Calculated properties

Formula, Space group, Case, Theory, Remark, Result
tetragonal rubidium potassium phosphide (RbKP6), P4/mcc, -, PET-MAD-S 1.6 (machine-learned potential), -, formation energy per atom 0.0 eV/atom
orthorhombic Cu2CdTiSe2Te2, Fmm2, -, PET-MAD-S 1.6 (machine-learned potential), -, lowest zone-center optical phonon frequency (negative if imaginary) 48.24 cm^-1
tetragonal cesium gold iodide (Cs3Au2I), P4/mmm, -, vdW-DF2, -, formation energy per atom -1.1 eV/atom
tetragonal intermetallic La2IrIn8, P4/mmm, -, DFT (LDA), -, DOS near EF (about ±0.4 eV) 0.432 states/eV per atom
Y6N5F, C2/m, -, DFT-PBEsol, -, formation energy per atom -2.1 eV/atom
rhombohedral ZnCoCr3AlSe8, R3m, -, vdW-DF2, not the ground state; doubtful: it includes the strain energy of another functional's geometry, formation energy per atom -0.5 eV/atom
trigonal Sn3TeS3Se2, P3m1, using the Pt3TeS3Se2 cell parameters, rev-vdW-DF2, -, DOS near EF (about ±0.2 eV) 0.337 states/eV per atom
GeSnS2Te2, P-3m1, -, r2SCAN+rVV10, -, formation energy per atom -0.1 eV/atom
trigonal barium manganese fluoride (BaMn2F6), P-31m, using the PbMn2F6 cell parameters, DFT-PBEsol, -, magnetization M 1.1 μB/atom
trigonal Hf2VS2Se4, P-3m1, -0.8% uniaxial deformation along [0001], r2SCAN+rVV10, -, magnetization M 0.1 μB/atom
hexagonal intermetallic Hf6SnBi2, P-6, -, r2SCAN+SOC, -, DOS near EF (about ±0.4 eV) 0.603 states/eV per atom
Ca3SiO, Imma, "+2% uniaxial strain along [100], other dimensions held", DFT-HSE06, -, average nearest-neighbor distance 2.522 Å; smallest first-neighbour distance of silicon 3.102 Å; maximum first-shell Si–neighbour separation r_max 3.575 Å